Computed values

Si4CN3 (Cmmm)
functional: DFT (r2SCAN)
DOS near EF (about ±0.2 eV): 0.231 states/eV per atom

RuPt4NiSi4 (Amm2), +1% uniaxial strain along [100], other dimensions held
functional: DFT (PBEsol)
DOS near EF (about ±0.2 eV): 0.480 states/eV per atom
elastic strain energy: 1.583 meV per atom
uniaxial stress σ (positive in tension): 3.468 GPa

MoCuAl2 (P4/mmm), +1.2% biaxial strain in the (100) plane
functional: DFT (r2SCAN)
DOS near EF (about ±0.2 eV): 0.648 states/eV per atom
average band velocity magnitude at EF: 3.332 10⁵ m/s
elastic strain energy: 1.893 meV per atom
mean in-plane stress (negative in compression): 1.877 GPa

CoAuAl (F-43m)
functional: PBEsol+SOC
remark: not the ground state
DOS near EF (about ±0.2 eV): 1.750 states/eV per atom
maximum local spin moment: 1.490 Bohr magnetons
largest absolute orbital contribution to an atom's magnetic moment: 0.207 Bohr magnetons

ZnTiGa2 (P4/mmm)
functional: DFT (PBEsol)
DOS near EF (about ±0.2 eV): 0.274 states/eV per atom
average band velocity magnitude at EF: 7.024 10⁵ m/s
polycrystalline shear modulus in the Voigt-Reuss-Hill approximation: 75.13 GPa
E_VRH: 185.8 GPa
elastic constant C11: 214.3 GPa
elastic constant C12: 67.53 GPa

CoPd5 (P-6m2), +1.6% biaxial strain in the (0001) plane, other dimensions held
functional: DFT (PBEsol)
DOS near EF (about ±0.2 eV): 1.429 states/eV per atom
electron spin polarization in an energy window around EF: -47.99 %
maximum local spin moment: 2.067 Bohr magnetons
M_orb for the most magnetic atomic species: 0.116 Bohr magnetons
elastic strain energy: 9.700 meV per atom
mean in-plane stress (negative in compression): 6.713 GPa

SrMgSi4 (P6/mmm)
functional: vdW-DF-cx
DOS near EF (about ±0.2 eV): 0.445 states/eV per atom

Fe2PtNiN (P4/mmm), at 10 GPa
functional: DFT (PBEsol)
DOS near EF (about ±0.2 eV): 0.838 states/eV per atom
electron spin polarization in an energy window around EF: -58.41 %
maximum local spin moment: 2.478 Bohr magnetons
magnetocrystalline anisotropy energy (MAE, easy axis positive): 0.321 meV per atom
MAE density (easy axis if positive): 4.903 MJ/m³
M_orb for the most magnetic atomic species: 0.030 Bohr magnetons

Co5Ag3 (P3m1), spins ferromagnetic
functional: vdW-DF
DOS near EF (about ±0.2 eV): 0.834 states/eV per atom
electron spin polarization in an energy window around EF: -64.16 %
maximum local spin moment: 1.669 Bohr magnetons

Sr4In2Ge2BiAs (Pm)
functional: DFT (r2SCAN)
DOS near EF (about ±0.2 eV): 0.082 states/eV per atom

PdTl6 (P4/mmm), on the lattice of PdIn6
functional: WC
DOS near EF (about ±0.2 eV): 0.513 states/eV per atom

In3AuAl3Ge2 (P-62m)
functional: MS1
remark: doubtful
DOS near EF (about ±0.2 eV): 0.350 states/eV per atom

Ni4Au5 (I4/mmm), on the lattice of Pd4Au5
functional: DFT (r2SCAN)
DOS near EF (about ±0.2 eV): 1.165 states/eV per atom
maximum local spin moment: 0.728 Bohr magnetons

RuAu3Al4 (P4/mmm), on the lattice of RuPt3Al4
functional: DFT (PBEsol)
DOS near EF (about ±0.2 eV): 0.367 states/eV per atom

HfO (P-62m), -1% uniaxial strain along [11-20]
functional: DFT (r2SCAN)
DOS near EF (about ±0.2 eV): 0.016 states/eV per atom
elastic strain energy: 1.296 meV per atom
uniaxial stress σ (positive in tension): -3.363 GPa

NbNi5 (C2/m)
functional: GAM
DOS near EF (about ±0.2 eV): 0.849 states/eV per atom

Zn2Pb2SnSe5 (I4/mmm), at 4 GPa
functional: DFT (r2SCAN)
DOS near EF (about ±0.2 eV): 0.092 states/eV per atom

NiCuAl2 (Cmme), on the lattice of IrCuAl2
functional: DFT (r2SCAN)
DOS near EF (about ±0.2 eV): 0.354 states/eV per atom

TaAg (P4/mmm)
functional: LDA+SOC
DOS near EF (about ±0.2 eV): 0.912 states/eV per atom

ordered ScInSe1.5Te1.5 (Pm), at 4 GPa
functional: DFT (PBEsol)
DOS near EF (about ±0.2 eV): 0.261 states/eV per atom

YLuSi2 (Amm2)
functional: DFT (PBEsol)
DOS near EF (about ±0.2 eV): 0.494 states/eV per atom
average band velocity magnitude at EF: 4.661 10⁵ m/s
polycrystalline shear modulus in the Voigt-Reuss-Hill approximation: 69.57 GPa
E_VRH: 169.2 GPa
VRH Poisson's ratio: 0.216
polycrystalline longitudinal elastic wave velocity vl: 5.408 km s⁻¹

Rb2KRuF6 (Fm-3m)
functional: DFT (PBEsol)
remark: doubtful: the average over energy may be far from the value at the Fermi level itself, and can even change the other way
DOS near EF (about ±0.2 eV): 0.806 states/eV per atom

InAl3PBi3 (Pmm2), on the lattice of InGa3PBi3
functional: DFT (PBEsol)
DOS near EF (about ±0.2 eV): 0.075 states/eV per atom

MgLa4Ag2Zn (R-3m), +1% uniaxial strain along [0001]
functional: DFT (PBEsol)
DOS near EF (about ±0.2 eV): 1.131 states/eV per atom
elastic strain energy: 0.597 meV per atom
uniaxial stress σ (positive in tension): 0.697 GPa